DFT results

* H impurity replacing O at the 180° DW on (100) in the polar o-phase (Pca2_1) of HfO2, with the tetragonal pattern reversed and the polar layers in register, charge +1, defect at (0.25, 0.75, 0.25) of the non-polar parent's cell, 3-fold O site, one defect per 51 Å² of wall: r²SCAN+rVV10 shortest bond distance around H at the energetically preferred domain-wall site 2.04 Å, QTAIM (Bader) net charge of H at its lowest-energy position at the domain wall -0.63 e, distance from H to its nearest bonded neighbor in the preferred domain 2.08 Å, Bader charge of H in its preferred domain -0.65 e
* wz-CoO(0001) with 5.7 bridging OH nm⁻², as a model of the native oxide on cobalt, reaction C6H6N* + H2 → aniline + H* at a full inhibitor layer of aniline (bound by aniline + OH* → C6H6N* + H2O; 3.6 per nm²), 1.40 nm² cell, gas at 10 Pa: transition-state theory on r²SCAN+rVV10 (remark: this method missed its lab check on layers' densities and losses; includes a rearrangement of the surface; the reference surface relaxed to a lower form; the surface rearranged as it relaxed) k_B T² d ln k/dT for the reaction from the adsorbed state at 250 °C 0.46 eV, log10 of the first-order pre-exponential factor for reaction of the adsorbed species in s⁻¹ at 250 °C 11.1, lg(k/s⁻¹) for the reaction starting from the adsorbed state, 250 °C 6.7